gallium dibromide (space group No. 12), external pressure of 1.5 GPa
functional: r2SCAN+rVV10
volume: 28.9 Å³/atom

Ba$_4$SbTe$_2$I (space group No. 22)
functional: PET-OMat-S (machine-learned potential)
volume: 45.1 Å³/atom